gaseous MoCl4(PMe3)2, name: tetrachlorobis(trimethylphosphine)molybdenum
functional: ωB97X-D3(BJ)
Hirshfeld charge on Mo: 0.45 e
Hirshfeld net atomic charge on each chlorine: -0.25 e
Hirshfeld charge on each trimethylphosphine ligand: 0.28 e
Mo Hirshfeld spin population: 1.56
lowest spin population on an individual chlorine atom from Hirshfeld analysis: 0.08
maximum Hirshfeld spin population ρ_s(Cl): 0.09

gaseous MoOCl(NH2)⁻, doublet, anion of: amidochlorooxomolybdenum
functional: ωB97X-D3(BJ)
Hirshfeld charge on Mo: 0.21 e
Hirshfeld charge on O: -0.47 e
Hirshfeld charge on Cl: -0.41 e
net charge on the amido ligand from Hirshfeld population analysis: -0.32 e
Mo Hirshfeld spin population: 0.94
O Hirshfeld spin population: -0.03

gaseous Mo(NMe2)4, name: tetrakis(dimethylamido)molybdenum
functional: ωB97X-D3(BJ)
Hirshfeld charge on Mo: 0.64 e
Hirshfeld charge on each NMe2 ligand: -0.16 e

gaseous Mo(CO)2(PF3)⁺, doublet, cation of: dicarbonyl(trifluorophosphine)molybdenum
functional: ωB97X-D3(BJ)
Hirshfeld charge on Mo: 0.68 e
Hirshfeld charge per carbonyl ligand: 0.06 e
Hirshfeld partial charge on PF₃: 0.20 e
Mo Hirshfeld spin population: 0.78
spin population per CO ligand (Hirshfeld): 0.09
Hirshfeld spin population on the trifluorophosphine ligand: 0.05

gaseous MoCl5(AsH3)⁻, triplet, anion of: (arsine)pentachloromolybdenum
functional: ωB97X-D3(BJ)
Hirshfeld charge on Mo: 0.45 e
lowest Cl Hirshfeld atomic charge: -0.38 e
most positive Hirshfeld charge on a single Cl atom: -0.27 e
Hirshfeld charge on the arsine ligand: 0.12 e
Mo Hirshfeld spin population: 1.62
lowest spin population on an individual chlorine atom from Hirshfeld analysis: 0.04

gaseous MoMe6⁻, doublet, anion of: hexamethylmolybdenum
functional: ωB97X-D3(BJ)
Hirshfeld charge on Mo: 0.64 e
q_Hirshfeld per Me ligand: -0.27 e
Mo Hirshfeld spin population: 0.91
sum of Hirshfeld atomic spin populations within each CH3 ligand: 0.01

gaseous MoBr⁺, quintet, cation of: molybdenum monobromide
functional: ωB97X-D3(BJ)
Hirshfeld charge on Mo: 1.04 e
Hirshfeld charge on Br: -0.04 e
Mo Hirshfeld spin population: 3.79
Br Hirshfeld spin population: 0.21

gaseous Mo(iPrCp)2⁻, doublet, anion of: bis(isopropylcyclopentadienyl)molybdenum
functional: ωB97X-D3(BJ)
Hirshfeld charge on Mo: 0.30 e
Hirshfeld charge on each isopropylcyclopentadienyl ligand: -0.65 e
Mo Hirshfeld spin population: 0.83
Hirshfeld spin population on each isopropylcyclopentadienyl ligand: 0.08

gaseous MoCl2(CO), name: carbonyldichloromolybdenum
functional: ωB97X-D3(BJ)
remark: a ground state's spin is unsure
Hirshfeld charge on Mo: 0.52 e
Hirshfeld net atomic charge on each chlorine: -0.28 e
Hirshfeld charge of the carbonyl ligand: 0.04 e
Mo Hirshfeld spin population: 3.21
Hirshfeld ρ_s per Cl atom: 0.17
Hirshfeld fragment spin population ρ_spin of the carbonyl ligand: 0.43

gaseous MoBr(CO)2⁺, triplet, cation of: bromodicarbonylmolybdenum
functional: ωB97X-D3(BJ)
remark: a ground state's spin is unsure
Hirshfeld charge on Mo: 0.75 e
Hirshfeld charge on Br: 0.03 e
Hirshfeld charge per carbonyl ligand: 0.11 e
Mo Hirshfeld spin population: 1.55
Br Hirshfeld spin population: 0.25
spin population per CO ligand (Hirshfeld): 0.10

gaseous MoMeCl5⁺, doublet, rearranged, cation of: pentachloro(methyl)molybdenum
functional: ωB97X-D3(BJ)
Hirshfeld charge on Mo: 0.70 e
lowest Cl Hirshfeld atomic charge: 0.00 e
most positive Hirshfeld charge on a single Cl atom: 0.09 e
Mo Hirshfeld spin population: 0.76
lowest spin population on an individual chlorine atom from Hirshfeld analysis: 0.01
maximum Hirshfeld spin population ρ_s(Cl): 0.09

gaseous MoBr(CO)2⁻, triplet, anion of: bromodicarbonylmolybdenum
functional: ωB97X-D3(BJ)
Hirshfeld charge on Mo: 0.16 e
Hirshfeld charge on Br: -0.45 e
Hirshfeld charge per carbonyl ligand: -0.36 e
Mo Hirshfeld spin population: 1.82
Br Hirshfeld spin population: 0.02
spin population per CO ligand (Hirshfeld): 0.08

gaseous Mo(CO)3(PF3)⁻, doublet, anion of: tricarbonyl(trifluorophosphine)molybdenum
functional: ωB97X-D3(BJ)
Hirshfeld charge on Mo: 0.07 e
lowest net charge of one carbonyl ligand from Hirshfeld population analysis: -0.28 e
highest net charge on an individual carbonyl ligand from Hirshfeld population analysis: -0.26 e
Hirshfeld partial charge on PF₃: -0.27 e
Mo Hirshfeld spin population: 0.51
lowest CO ligand spin population (Hirshfeld): 0.03

gaseous Mo(C4H6)(CO)3⁺, doublet, cation of: (butadiene)tricarbonylmolybdenum
functional: ωB97X-D3(BJ)
Hirshfeld charge on Mo: 0.46 e
Hirshfeld charge on the butadiene ligand: 0.29 e
lowest net charge of one carbonyl ligand from Hirshfeld population analysis: 0.07 e
highest net charge on an individual carbonyl ligand from Hirshfeld population analysis: 0.09 e
Mo Hirshfeld spin population: 0.70
Hirshfeld spin population on the butadiene ligand: 0.05

gaseous MoCpF2⁻, triplet, anion of: (cyclopentadienyl)difluoromolybdenum
functional: ωB97X-D3(BJ)
Hirshfeld charge on Mo: 0.35 e
Hirshfeld charge on the Cp ligand: -0.52 e
lowest F Hirshfeld atomic charge: -0.42 e
most positive Hirshfeld charge on a single F atom: -0.41 e
Mo Hirshfeld spin population: 1.58
Hirshfeld spin on Cp: 0.25

gaseous MoCpH2⁻, quintet, anion of: (cyclopentadienyl)dihydridomolybdenum
functional: ωB97X-D3(BJ)
Hirshfeld charge on Mo: 0.04 e
Hirshfeld charge on the Cp ligand: -0.50 e
q_Hirshfeld of each terminal H on the central Mo: -0.27 e
Mo Hirshfeld spin population: 3.54
Hirshfeld spin on Cp: 0.35
spin population (Hirshfeld) of each terminal hydrogen attached to the central molybdenum: 0.05